1. LiYH₄ (space group I4₁/a): r2SCAN meta-GGA B_0 47 GPa
2. Na₃BiSe₃ (space group Pnma): r²SCAN+rVV10 B_0 22 GPa
3. LiMg₃Pd₂AgSn₃ (space group P3m1): r²SCAN+rVV10 B_0 80 GPa
4. SrCrO2 (space group P4/mmm): r²SCAN+U B_0 119 GPa
5. NaTlBi₂ (space group P3̄m1): r²SCAN+rVV10 B_0 23 GPa
6. Ru2Se3S (space group R-3): r²SCAN+rVV10 B_0 161 GPa
7. ScTiAl6 (space group Fm-3m): r2SCAN meta-GGA B_0 104 GPa
8. TlSe-type TlInS₂ (space group I4/mcm): r2SCAN meta-GGA B_0 28 GPa
9. LaCuZnAs2 (space group P3m1): r2SCAN meta-GGA B_0 80 GPa
10. Nb₁₉Ge₅ (space group Pmmm): r2SCAN meta-GGA B_0 180 GPa
11. Ti₃Ni₂Al (space group Fd3̄m): DFT (PBEsol) B_0 153 GPa
12. MnFe3O5 (space group Cmcm): r²SCAN+U B_0 183 GPa
13. MnIn2O4 (space group Fd-3m): r²SCAN+U B_0 149 GPa
14. Pd2I3Br (space group C2221): r2SCAN meta-GGA B_0 9 GPa
15. ZnBe₂V₂O₈ (space group P3̄): r2SCAN meta-GGA B_0 129 GPa
16. ordered Zr₀.₂₅Ti₀.₇₅ (space group P6/mmm): r2SCAN meta-GGA B_0 99 GPa
17. Ti₂WTl (space group Fm3̄m): r2SCAN meta-GGA B_0 159 GPa
18. Sc3Zr2 (space group Cmcm): r²SCAN+rVV10 B_0 71 GPa
19. CaNi₂Si₂ (space group I4/mmm): r2SCAN meta-GGA B_0 114 GPa
20. alpha-VO(SO₄): r²SCAN+U B_0 51 GPa
21. Ni2WMoSe4Cl4 (space group P-6m2): r²SCAN+rVV10 B_0 41 GPa
22. W6B2Se6S9 (space group P31m): r²SCAN+rVV10 B_0 49 GPa
23. Hg₂Ta₃Se₆ (space group P3m1): r²SCAN+rVV10 B_0 39 GPa
24. Lu4TiSn3O14 (space group R-3m): r2SCAN meta-GGA B_0 196 GPa
25. CuAu-ordered CuInS₂: r2SCAN meta-GGA B_0 74 GPa [lab value: CuInS2 (chalcopyrite, I-42d): bulk modulus = 71.1 GPa]
26. AgAsSe (space group Pnma): r2SCAN meta-GGA B_0 48 GPa
27. Ba₄HfBi₄ (space group P4̄3n): r²SCAN+rVV10 B_0 31 GPa
28. perovskite NaSbO₃: r2SCAN meta-GGA B_0 150 GPa
29. ordered Ga₁.₅Al₀.₅O₃ (space group Cm): r2SCAN meta-GGA B_0 188 GPa
30. In₄ZrTiSe₁₀ (space group P1): r²SCAN+rVV10 B_0 47 GPa
31. LiMo₃N₄ (space group R3m): r2SCAN meta-GGA B_0 238 GPa
32. LiHf₂Co₂CuSn₂ (space group R3m): r2SCAN meta-GGA B_0 146 GPa